Simulation summary

- Ni<sub>2</sub>Pt [Cmcm]: r2SCAN reflectance at 450 nm 69 %, reflectance at 550 nm 69 %, reflectance at 633 nm 71 %, reflectance at 650 nm 71 %
- DyMn<sub>2</sub>Si<sub>2</sub> [I4/mmm]: r2SCAN reflectance at 450 nm 47 %, reflectance at 550 nm 47 %, reflectance at 633 nm 49 %, reflectance at 650 nm 50 %
- CuIrMg<sub>2</sub> [Fm-3m]: r2SCAN reflectance at 450 nm 55 %, reflectance at 550 nm 65 %, reflectance at 633 nm 69 %, reflectance at 650 nm 69 %
- Ag<sub>4</sub>Ga<sub>2</sub>Y [Cmmm]: r2SCAN reflectance at 450 nm 50 %, reflectance at 550 nm 67 %, reflectance at 633 nm 69 %, reflectance at 650 nm 69 %
- Ca6RhAu5 [Immm]: r2SCAN reflectance at 450 nm 43 %, reflectance at 550 nm 65 %, reflectance at 633 nm 69 %, reflectance at 650 nm 69 %
- Hf3Rh2Si3 [Cmcm]: r2SCAN reflectance at 450 nm 47 %, reflectance at 550 nm 46 %, reflectance at 633 nm 49 %, reflectance at 650 nm 49 %
- Ag<sub>3</sub>Cl<sub>10</sub>Rb<sub>4</sub> [I4/mmm]: r2SCAN+rVV10 reflectance at 450 nm 2 %, reflectance at 550 nm 8 %, reflectance at 633 nm 23 %, reflectance at 650 nm 28 %
- Ag2CuSb [P4/mmm]: r2SCAN reflectance at 450 nm 59 %, reflectance at 550 nm 54 %, reflectance at 633 nm 50 %, reflectance at 650 nm 49 %